Computed values

compound & symmetry & theory & calculated minimum direct band gap [eV] \\
\hline
ordered Ga$_{0.5}$Al$_{0.5}$N & P3m1, trigonal & rev-vdW-DF2 & 2.878 \\